First-principles data

With rev-vdW-DF2, we obtain for inward diffusion of N at the Si/Ti-terminated Ti5Si3(0001) surface (the most weakly bound atom of an adsorbed layer of 4.2 N atoms/nm² (2 per cell), with the others left on the surface, from its most stable site up to 2.15 Å deep to that 2.15 to 4.3 Å deep) (remark: not checked against measurements) an effective barrier for the overall process, ZPE not included of 2.71 eV, a zero-point vibrational energy (ZPVE) correction to the barrier height of -0.02 eV and a pre-exponential factor at 300 °C of 7.4e+12 s⁻¹.
Calculations on solid Re(C6H5O)(CO)3 (C6H5O has SMILES [O-]C=C1C=CC=C1) (molecular crystal, space group P21/c, 4 formula units per primitive cell) with r2SCAN+rVV10//rev-vdW-DF2 (remark: the same calculation in rev-vdW-DF2 missed its lab check on differences between like compounds) yield a vibrationless sublimation energy Δ_subE at 0 K of 118.2 kJ mol⁻¹ and a molar enthalpy of sublimation at T = 298 K of 112.2 kJ mol⁻¹.
Calculations on the aqueous cleavage of the Ge-Si bond of Ge(SiH3)(OH)2-SiH3 (a cluster model of SiGe) by HF (6 further explicit waters, etchant at 1 mol/L, associative path) with PBE0-D3(BJ)/SMD//B3LYP-D4 (remark: this method missed its lab check) yield a ΔG of the product complex vs. separated reactants (25 °C) of 3.2 kJ mol⁻¹.
With DD-PBE0 on r2SCAN+rVV10 geometries, we obtain for an anatase cell of 16 TiO2 units with 1 Zn and 2 Ta occupying Ti positions (lowest arrangement found, stress-free, space group P-4m2) (remark: not checked against measurements) a calculated Eg of 3.56 eV.
With r2SCAN+rVV10, we obtain for the reaction P-O + HBr → P-Br + H-O of one molecule with one P-O bond in borophosphosilicate glass with a 3:2:14 molar ratio of boron to phosphorus to silicon (model composition Si28B6P4O75) (at one 1.58 Å bond picked for a low transition state and for a low product, with the attacked P bonded to 4 O, and the leaving O to 1 P and 1 Si at an angle of 137° to the bond) (remark: this method missed its lab check on reaction energies; the glass is a bond-switching model) a free energy change of the reaction at 25 °C with every gaseous species at 1 bar of 0.53 eV, a free energy change of the reaction at 400 °C with every gaseous species at 1 bar of 1.10 eV and a free energy change of the reaction at 900 °C with every gaseous species at 1 bar of 1.83 eV.
Calculations on the band of the O-H stretch of hydrogen-bonded OH bonded to two Zr (2 modes per cell) at the reacting site before the step O-H* + HfCl4 → O-HfCl3* + HCl on hydroxylated monoclinic ZrO2(001) (bridging OH density 7.5 nm⁻²) (1.1 nm² cell) with r2SCAN+rVV10 (remark: not checked against measurements) yield a surface-normal component of the infrared intensity per cell of 9.3 km/mol.
With HSE06, we obtain for a vacancy on the C site near the SiO2-on-4H-SiC(11-20) interface (0.7 Å into the 4H-SiC from interface 1, at a site bonded to 4 Si, Fermi level at the VBM of 4H-SiC, against graphite) (remark: one site in one model; the defect moves or rebonds away from this site; includes a wider rearrangement of the stack; not checked against measurements) an E_form(q = 0) of 2.44 eV.
Calculations on the CCHCHCCHC* → CHCCHCHC* + C* step on the mixed Mo/Si-terminated (110) surface of tetragonal MoSi2 with harmonic transition-state theory on rev-vdW-DF2 (remark: this method missed its lab check on barriers) yield a log10 of the forward rate constant in s⁻¹ at 200 °C of -4.3, a log10 of the forward rate constant in s⁻¹ at 300 °C of -1.1, a log10 of the forward rate constant in s⁻¹ at 400 °C of 1.1 and a log10(k_rev/s⁻¹) at 300 °C, per site at unit coverages of -0.2.
Calculations on an O atom (bonded to 3 Ga; 2.68 Å from the defect) at an O vacancy (charge +2; the missing O was bonded to 3 Ga; nearest metals Ga at 1.9 Å, Ga at 2.1 Å, Ga at 2.4 Å, Ga at 3.5 Å and Ga at 3.5 Å) in amorphous Ga2O3 (a-Ga2O3) with r²SCAN (remark: not checked against measurements; a learned potential made the glass; without the cell's charged background, about 0.2 eV higher per unit of positive charge; with the core hole its sign may differ) yield an O 1s binding energy shift without final-state effects, relative to the O average in the defect-free film of 0.19 eV and an initial-state O 1s core-level binding energy shift relative to the same atom in the defect-free structure of 0.40 eV.
With LAK on r2SCAN geometries, we obtain for Sc-doped GaAs (F-43m, 6.9×10²⁰ cm⁻³, 3.12% of Ga sites substituted) (periodic array of neutral dopants, at the undoped r2SCAN lattice, no spin-orbit coupling) (remark: not checked against measurements) a number of delocalized host-band carriers per dopant atom of 0.00.
Calculations on the reaction O-H* + O-GeF3* → (O)2GeF2* + HF (later ligand exchange; following O-H* + GeF4 → O-GeF3* + HF; the grafted Ge is bonded to one O and one OH of the surface) on OH-covered a-SiO2 with 4.1 OH nm⁻² (1.45 nm² cell) with rev-vdW-DF2//r2SCAN+rVV10 (remark: not checked against measurements; one patch of a glass that a learned potential made) yield a net reaction energy to the desorbed, separated products of 0.56 eV, a surface reaction energy excluding product desorption of 0.42 eV and a ΔE_des of the gaseous product of 0.14 eV.
With rev-vdW-DF2, we obtain for the reaction AlCpI2* → AlCpI* + I* on Al-terminated NiAl(100) (remark: this method missed its lab check; an adsorbate's ring lies on the surface, and has nearly left its metal) a forward activation barrier from the adsorbed reactant of 0.10 eV.
With DD-PBE0, we obtain for F on O's site in amorphous In-Ga-Zn oxide (In:Ga:Zn = 1:4:1) (at an O site originally bonded to Ga at 1.83 Å, Ga at 1.87 Å, In at 2.25 Å) (remark: a learned potential made the glass; not checked against measurements; one site in one model) a Fermi level, counted upwards from the conduction band minimum, at which the ion takes two electrons and parts into a neutral O vacancy and a distant ion (charge +1) of -0.33 eV.
With transition-state theory with Eckart tunneling on PBE0-D3(BJ)//ωB97X-D3(BJ), we obtain for the bimolecular gas-phase exchange NbF5 + GeH4 → NbHF4 + GeH3F (remark: not checked against measurements) a log10 rate constant (cm3 molecule-1 s-1, 100 °C, high-P limit) of -27.5, a log10 rate constant (cm3 molecule-1 s-1, 200 °C, high-P limit) of -24.4, a log10 rate constant (cm3 molecule-1 s-1, 300 °C, high-P limit) of -22.3 and a log10 rate constant (cm3 molecule-1 s-1, 400 °C, high-P limit) of -20.8.
Calculations on polar orthorhombic (Pca21) Hf0.5Zr0.5O2 with Sc on 6.25% of the cation sites and P on 6.25% of the cation sites (stress-free, one quasi-random Hf14Zr14Sc2P2O64 cell, single domain, axis 1 the long one and 3 along the polarization as counted from fluorite) with r2SCAN+rVV10 (remark: not checked against measurements; linear only in small strains) yield a piezoelectric stress constant e31 of -0.87 C/m², a piezoelectric stress constant e32 of -1.40 C/m², a piezoelectric stress constant e15 of 0.31 C/m² and a piezoelectric stress constant e24 of 0.84 C/m².
Calculations on hydrolytic cleavage of the tantalum–oxygen bond of the Ta2O5 model compound TaO(OH)2-OTaO(OH)2 by H2O in an aqueous medium (3 further explicit waters, in pure water, hydrolysis) with r2SCAN-D4/SMD//B3LYP-D4 (remark: this method missed its lab check; the change with temperature is unreliable; the metal has fewer neighbors than in many solids, so may react far more easily than its film; the metal may hold too few waters; ωB97M-V's barriers on metals are below measured ones; forms with a further bridge, which can be much lower, were left out) yield a lg(k/s⁻¹) per bond from Eyring theory in pure H2O at 80 °C of 4.7 and a lg(k/s⁻¹) per bond from Eyring theory in pure H2O at 160 °C of 6.1.